With r2SCAN+U+V (U and V by linear response), we obtain for SmCrSe₃ (space group Pnma, #62) (element: Cr) (remark: 4f moments left out) a maximum local magnetic moment (r2SCAN+U+V) of 3.36 Bohr magnetons.

Calculations on infinite-layer SrFeO2 (space group P4/mmm) (element: Fe) with r2SCAN+U+V (U and V by linear response) yield a maximum local magnetic moment (r2SCAN+U+V) of 3.39 Bohr magnetons.

Calculations on Ca₂MnZnSb₂F₂ (space group P4̄m2, #115) (element: Mn) with r2SCAN+U+V (U and V by linear response) yield a maximum local magnetic moment (r2SCAN+U+V) of 4.42 Bohr magnetons.